Computed values

1. rhombohedral Li2Zn (No. 160), (11-20)-oriented surface, 8.5 Å thick layer: PBE surface energy 0.46 J/m²
2. orthorhombic Ga (No. 64), (010)-oriented surface, 11.6 Å thick layer: MS2 (remark: doubtful: it includes the strain energy of another functional's geometry) surface energy 1.04 J/m² [expt.: Ga (Cmce): mean surface energy = 0.77 J/m² (293 K)]